## double perovskite barium manganese tungstate, temperature: 300
Boltzmann equation in r2SCAN+U results
mean width of the phonons, as a share of their frequency, at 300 K by the Boltzmann equation in r2SCAN+U: 2.23 %
share of the lattice thermal conductivity that is tunnelling between modes at 300 K by the Boltzmann equation in r2SCAN+U: 7.88 %

## Li2FeF4 (No. 139)
r2SCAN+U results
net moment: 0.00 μB/atom

## ThBi2(1 1 0) surface (No. 129)
r2SCAN+rVV10 results
surface energy: 0.92 J/m2

## TlCaTiNbO6 (No. 146)
r²SCAN results
calculated least direct gap: 1.69 eV

## YZr2N3 (P4/nmm), (001) surface
r²SCAN results
surface energy: 1.06 J/m2

## Ga2GeSe (I-42d)
HSE06 results
calculated least direct gap: 1.10 eV
density: 5.03 g/cm³
energy above competing phases: -1 meV/atom

## HfGeVN4 (No. 91)
r²SCAN results
calculated band gap: 0.00 eV

## Cd3ZnGe2Si2As8 (P-4), donors: 10, acceptors: 10, bias: 0.3
Kwant, on bands from HSE06 with spin-orbit coupling results
tunnelling current at a reverse bias of 0.3 V: 6.4 log₁₀ of A/cm²
tunnelling resistance at zero bias: -6.6 log₁₀ of Ω cm²
peak forward tunnelling current: 5.4 log₁₀ of A/cm²

## La2Si2ON4 (P21), (10-1) surface
PBEsol results
surface energy: 1.18 J/m2

## TlCuHfS3 (No. 62)
Boltzmann equation in r2SCAN results
share of the lattice thermal conductivity that is tunnelling between modes at 300 K by the Boltzmann equation in r2SCAN: 13.00 %
ratio of the best direction's lattice thermal conductivity to the worst's at 300 K by the Boltzmann equation in r2SCAN: 2.57
lattice thermal conductivity in its worst direction at 300 K by the Boltzmann equation in r2SCAN: 0.69 W/(m K)
mean width of the phonons, as a share of their frequency, at 300 K by the Boltzmann equation in r2SCAN: 4.00 %
mean lattice thermal conductivity at 300 K by the Boltzmann equation in r2SCAN: 1.13 W/(m K)

## Cd3Sn (No. 194)
r2SCAN+rVV10 results
net moment: 0.00 μB/atom

## Au2SnS2 (No. 14), temperature: 300
Boltzmann equation in PET-MAD, on a structure that the potential relaxed and DFT didn't results
mean lattice thermal conductivity at 300 K by the Boltzmann equation in a learned potential: 0.28 W/(m K)
lattice thermal conductivity in its best direction at 300 K by the Boltzmann equation in a learned potential: 0.32 W/(m K)
lattice thermal conductivity in its worst direction at 300 K by the Boltzmann equation in a learned potential: 0.24 W/(m K)
ratio of the best direction's lattice thermal conductivity to the worst's at 300 K by the Boltzmann equation in a learned potential: 1.33
mean lattice thermal conductivity with one isotope of each element at 300 K by the Boltzmann equation in a learned potential: 0.28 W/(m K)
mean width of the phonons, as a share of their frequency, at 300 K by the Boltzmann equation in a learned potential: 6.80 %

## K2IrTaO6 (Fm-3m)
r²SCAN results
bulk modulus: 205 GPa

## CoFeAu2O4 (No. 10), temperature: 300
Boltzmann equation in the hybrid HSE06 results
remark: without scattering by spins
mean lattice thermal conductivity in HSE06 at 300 K: 24.5 W/(m K)
lattice thermal conductivity in its worst direction at 300 K by the Boltzmann equation in HSE06: 18.48 W/(m K)
ratio of the best direction's lattice thermal conductivity to the worst's at 300 K by the Boltzmann equation in HSE06: 1.61

## CaY3O2N2 (P3m1)
r2SCAN, from the optical spectrum results
plasma energy of the free electrons: 1.80 eV

## Co2NbSn (Fm-3m)
r²SCAN results
net moment: 0.75 μB/atom
observed: saturation moment per atom 0.13 μB (L2_1)